- hexagonal gallium nitride, interstitial H atom (Hᵢ), charge -1, C3v symmetry: DFT (r2SCAN) ⟨d(H–Ga)⟩ over 3 Ga neighbors of the defect H 1.824 Å, total spin moment m_spin 0 μ_B